DFT results

1. Co28Ni (space group No. 217), (100) slab: r²SCAN (remark: on (100), next to Co) DFT-r2SCAN energy of side-by-side H2S dissociation products -2.04 eV
2. La3Ni8P8 (space group No. 123), (001) slab: r²SCAN (remark: on (001), next to P) DFT-r2SCAN energy of side-by-side H2S dissociation products -0.76 eV